{"compound": "trigonal IrCuAl3", "space_group": "P3m1, no. 156", "method": "PBE", "electronic density of states near the Fermi level (within about 0.2 eV) [states/eV per atom]": 0.203}
{"compound": "tetragonal InH2F", "space_group": "P4/mmm, no. 123", "system": "biaxial ε∥ = -1.5%, (001) plane", "method": "PBE+D3", "electronic density of states near the Fermi level (within about 0.2 eV) [states/eV per atom]": 0.064}